Ca3Ni2Ge7 in Cmmm, No. 65 by r²SCAN -> mean atoms-in-molecules (AIM) basin volume for Ca 13.3 Å³, mean atoms-in-molecules (AIM) basin volume for Ni 15.3 Å³, mean atoms-in-molecules (AIM) basin volume for Ge 22.2 Å³
LiBrF6 in C2/m, No. 12 by r2SCAN+rVV10 shifted to the HSE06 gap -> long-wavelength refractive index 1.80, clamped-ion dielectric permittivity ε(∞) 3.24, refractive index n (λ = 589 nm) 1.85, birefringence Δn at long wavelengths 0.056, birefringence at 589 nm 0.059, ν_d 21
Na2CoV2O4F6·2H2O in P21/c, No. 14 by r2SCAN+U -> onset of opposite-spin states below the top of the valence band 0.38 eV, fully spin-polarised energy range at the bottom of the conduction band 0.02 eV
Bi2Se3 in P21/m, No. 11 by r2SCAN+rVV10 shifted to the HSE06 gap -> RI at 589 nm (vibration direction 26° from a) 4.81, n(589 nm) at 35° from c 5.20, refractive index for 589 nm light polarised parallel to the b-axis 5.50
LiSc2Te3 in Immm by r2SCAN+rVV10 -> minimum Sc–Te interatomic distance 2.92 Å, minimum Li–Te interatomic distance 2.93 Å
CsRe(H3PO4)(HPO4)2 in P-1, No. 2 by HSE -> calculated E_g (direct) 3.34 eV
TaV5S2 in Immm, No. 71 by r²SCAN (remark: metallic, and in good metals electrons carry most of the heat) -> K/μ 1.87, longitudinal elastic wave velocity (v_l) 6.14 km s⁻¹, transverse wave speed c_T 3.43 km s⁻¹, mean sound speed 3.82 km s⁻¹, Debye temperature 474 K, κ_ph,min 1.3 W/(m·K)
Tl3YbS3 in P21/m, No. 11 by r2SCAN+rVV10 -> atomic volume 27.7 Å³ per atom
Os2OCl8 in C2/m, No. 12 by r2SCAN+rVV10 -> net magnetization 0.00 μB/atom
HfTiCoNi in F-43m by r²SCAN -> ⟨q_Bader⟩(Hf) 1.37 e, ⟨q_Bader⟩(Ti) 1.29 e, ⟨q_Bader⟩(Co) -1.30 e, ⟨q_Bader⟩(Ni) -1.37 e
Mg2Ir3Ga2 in R-3m by r²SCAN -> calculated VBM–CBM gap 0.00 eV
Bi2MoO6 in Cmce, No. 64 by r²SCAN -> m_e* 0.38 m_0